Computed values

With r²SCAN, we obtain for RbTlFeCrVO5(PO4) in C2/m, No. 12 a net magnetic moment μ of 0.00 μ_B/atom.

Calculations on HfNbNi2 in R3m, No. 160 with r²SCAN (remark: the magnetic order is undecided) yield a net magnetic moment μ of 0.01 μ_B/atom.

Calculations on Fe3CoAl4 in Cmmm with r²SCAN yield a net magnetic moment μ of 0.00 μ_B/atom.

Calculations on NbF3 in Ibam, No. 72 with r²SCAN yield a net magnetic moment μ of 0.00 μ_B/atom.

Calculations on Zn2VO(AsO4)2 in Cc with r2SCAN+U+rVV10 yield a net magnetic moment μ of 0.00 μ_B/atom.

Calculations on InAlSe3 in P61 with r2SCAN+rVV10 yield a net magnetic moment μ of 0.00 μ_B/atom.

Calculations on LaFeGa2Al4 in P4/mmm, No. 123 with GGA-PBEsol yield a net magnetic moment μ of 0.00 μ_B/atom.

Calculations on Fe3Ga5O12 in R3, No. 146 with r²SCAN (remark: the magnetic order is undecided) yield a net magnetic moment μ of 0.25 μ_B/atom.